{"formula": "tetragonal platinum germanide Pt2Ge(114) surface", "sg": "I4/mmm, No. 139", "xc": "r²SCAN", "surface energy per unit area [J/m2]": 1.28}
{"formula": "rhombohedral calcium indium selenide CaIn2Se4(0001) surface", "sg": "R-3m, No. 166", "xc": "r2SCAN+rVV10", "surface energy per unit area [J/m2]": 0.13}
{"formula": "triclinic iron cobalt boride Fe2CoB3(001) surface", "sg": "P-1, No. 2", "xc": "r²SCAN", "surface energy per unit area [J/m2]": 2.04}
{"formula": "fcc metallic lead(100) surface", "xc": "r²SCAN", "surface energy per unit area [J/m2]": 0.31, "experimental value": "Pb (fcc, Fm-3m): mean surface energy = 0.61 J/m² (value for 0 K)"}
{"formula": "CoFe5N6", "sg": "C2", "case": "(11-2) surface", "xc": "r²SCAN", "surface energy per unit area [J/m2]": 1.42}
{"formula": "CuScTiSe2S2", "sg": "P4122", "case": "(210) surface", "xc": "r²SCAN", "surface energy per unit area [J/m2]": 0.63}
{"formula": "orthorhombic yttrium scandium oxide YSc4O6(001) surface", "sg": "Cmcm, No. 63", "xc": "r²SCAN", "surface energy per unit area [J/m2]": 1.37}
{"formula": "trigonal ReAu5Bi3Sb3As6(10-12) surface", "sg": "P-3, No. 147", "xc": "r²SCAN", "remark": "perhaps lowered by a distortion", "surface energy per unit area [J/m2]": 0.42}
{"formula": "tetragonal SrCu2Al2 intermetallic", "sg": "I4/mmm, No. 139", "case": "(103) facet", "xc": "r²SCAN", "surface energy per unit area [J/m2]": 1.02}
{"formula": "Nb35ReN18", "sg": "Cm", "case": "(201) surface", "xc": "r²SCAN", "surface energy per unit area [J/m2]": 2.77}
{"formula": "tetragonal silver bismuth sulfide Ag5Bi4S9(112) surface", "sg": "I4/mmm, No. 139", "xc": "r2SCAN+rVV10", "surface energy per unit area [J/m2]": 0.53}
{"formula": "Ca2La3N4", "sg": "C2/m", "case": "(201) surface", "xc": "r²SCAN", "surface energy per unit area [J/m2]": 0.67}
{"formula": "ThAl4C4", "sg": "I4/m", "case": "(130) surface", "xc": "r²SCAN", "surface energy per unit area [J/m2]": 1.53}
{"formula": "cubic Rh3Sn intermetallic", "sg": "Pm-3m, No. 221", "case": "(211) facet", "xc": "r²SCAN", "surface energy per unit area [J/m2]": 1.73}
{"formula": "tetragonal gallium(III) arsenide(201) surface", "sg": "P42/mnm, No. 136", "xc": "r²SCAN", "surface energy per unit area [J/m2]": 0.62, "experimental value": "GaAs (F-43m): surface energy = 0.73 J/m² (single crystal, (110) face, indentation bend fracture)"}
{"formula": "monoclinic Cu2Hg2CdBe3Al2Te10(041) surface", "sg": "C2, No. 5", "xc": "r2SCAN+rVV10", "surface energy per unit area [J/m2]": 0.48}
{"formula": "orthorhombic uranium tantalum carbide UTaC2(103) surface", "sg": "Pnma, No. 62", "xc": "r²SCAN", "surface energy per unit area [J/m2]": 2.59}
{"formula": "orthorhombic copper nickel telluride CuNi2Te2(010) surface", "sg": "Pmm2, No. 25", "case": "NM calculation", "xc": "r2SCAN+rVV10", "surface energy per unit area [J/m2]": 0.52}
{"formula": "orthorhombic strontium titanium oxide Sr4Ti4O11(100) surface", "sg": "Amm2, No. 38", "xc": "r²SCAN", "surface energy per unit area [J/m2]": 1.13}
{"formula": "SrZrVGeO", "sg": "P4/nmm", "case": "(001) surface", "xc": "r²SCAN", "surface energy per unit area [J/m2]": 0.41}
{"formula": "orthorhombic lithium indium selenide(120) surface", "sg": "Pna21, No. 33", "xc": "r2SCAN+rVV10", "surface energy per unit area [J/m2]": 0.53}
{"formula": "ZnAl3GeN5", "sg": "P21", "case": "(10-3) surface", "xc": "r²SCAN", "surface energy per unit area [J/m2]": 2.12}
{"formula": "monoclinic Zr4C2O(201) surface", "sg": "C2/m, No. 12", "xc": "r²SCAN", "surface energy per unit area [J/m2]": 1.82}
{"formula": "cubic LiRh2Al intermetallic", "sg": "Fm-3m, No. 225", "case": "(111) facet", "xc": "r²SCAN", "surface energy per unit area [J/m2]": 2.00}
{"formula": "tetragonal potassium lithium vanadium telluride KLi2VTe4(100) surface", "sg": "I-42m, No. 121", "xc": "r2SCAN+rVV10", "surface energy per unit area [J/m2]": 0.24}
{"formula": "MoCd7As16", "sg": "I222", "case": "(211) surface", "xc": "r2SCAN+rVV10", "remark": "may be polar", "surface energy per unit area [J/m2]": 0.58}
{"formula": "Zr2Mo3C5", "sg": "Cmcm", "case": "(010) surface", "xc": "r²SCAN", "surface energy per unit area [J/m2]": 2.47}
{"formula": "RbKLa2S4", "sg": "Pnma", "case": "(010) surface", "xc": "r2SCAN+rVV10", "remark": "may be polar", "surface energy per unit area [J/m2]": 1.24}
{"formula": "Sr3Pb2SnTe6", "sg": "C2/m", "case": "(131) surface", "xc": "r²SCAN", "surface energy per unit area [J/m2]": 0.25}
{"formula": "AgAuSe", "sg": "C2/m", "case": "(10-1) surface", "xc": "r²SCAN", "surface energy per unit area [J/m2]": 0.38}
{"formula": "orthorhombic calcium nickel silicide Ca2NiSi3(110) surface", "sg": "Fmmm, No. 69", "case": "NM calculation", "xc": "r²SCAN", "surface energy per unit area [J/m2]": 1.13}
{"formula": "trigonal Zr30BeIn4CBi18(10-11) surface", "sg": "P-31m, No. 162", "xc": "r²SCAN", "surface energy per unit area [J/m2]": 1.18}